Calculated properties

According to DFT (r2SCAN), YIr in No. 62 has a PDOS(EF) of yttrium 4d orbitals per eV per atom of Y of 0.12 and a PDOS(EF) of iridium 5d orbitals per eV per atom of Ir of 0.26.